Simulation summary

| Compound | System | Functional | Remark | ⁶⁷Zn C_Q [MHz] | EFG tensor asymmetry |
|---|---|---|---|---|---|
| amorphous InGaZnO4 of low density (5.53 g/cm³) | Zn atom (bonded to 4 O; 3.50 Å from the defect) at an O vacancy holding one H (charge +1; as H on metal; the missing O was bonded to 1 In, 1 Ga and 1 Zn; nearest metals Zn at 1.9 Å, In at 2.1 Å, Ga at 2.7 Å, Zn at 3.4 Å and Zn at 3.4 Å) | DFT-r2SCAN | such values missed their lab check; a learned potential made the glass; includes a lasting rearrangement of the glass | 31.0 | 0.57 |